Simulation summary

NiAl2 (P-3m1), -2.4% uniaxial strain along [0001] by PET-MAD-S 1.6 (machine-learned potential) → softest optical mode frequency at q = 0 (negative if unstable) 196.1 cm^-1
MgCdSTe (P3m1), +3% biaxial strain in the (0001) plane by PW91 → softest optical mode frequency at q = 0 (negative if unstable) 42.48 cm^-1
ZrSSe, 2D sheet by PET-OMAD-S (machine-learned potential) → softest optical mode frequency at q = 0 (negative if unstable) 115.0 cm^-1
AlGaMn<sub>4</sub>C<sub>2</sub> (#187) by MACE-MPA-0 (machine-learned potential) → softest optical mode frequency at q = 0 (negative if unstable) 73.00 cm^-1
YbMg₂Sb₂ (P3̄m1), +1.5% biaxial strain in the (0001) plane by DFT-r2SCAN → softest optical mode frequency at q = 0 (negative if unstable) 79.40 cm^-1
PtSe<sub>2</sub>, 2D sheet, under an in-plane biaxial strain of -0.75% by PET-OMat-S (machine-learned potential) → softest optical mode frequency at q = 0 (negative if unstable) 169.7 cm^-1
LuRbSe<sub>2</sub> (#166), uniaxial strain ∥ [0001]: +1.5% by DFT-PBE → softest optical mode frequency at q = 0 (negative if unstable) 59.92 cm^-1
Cu<sub>3</sub>NaO<sub>2</sub> (#166) by MACE-MPA-0 (machine-learned potential) → softest optical mode frequency at q = 0 (negative if unstable) 36.45 cm^-1